compound, symmetry, system, method, result
Cu2SiSe4, No. 121, under biaxial strain of +2.4% in the (110) plane, PBEsol+DMFT, largest screened d-shell local moment in the paramagnetic phase 0.026 μB; largest equal-time local magnetic moment of any d shell 0.433 μB; quasiparticle mass renormalization 1.011
YMn2B2, I4/mmm, -, SCAN+rVV10, D(E) averaged from about 0.2 eV below to about 0.2 eV above E_F 0.409 states/eV per atom; spin polarization near the Fermi level -17.94 %; largest atomic spin magnetic moment 2.285 μB